crystal  space group  functional  bulk modulus [GPa]
HfRh4Zn2Ga  No. 123  PET-MAD-S 1.6 (machine-learned potential)  179
ZrGa2Ge  No. 139  DFT-PBEsol  107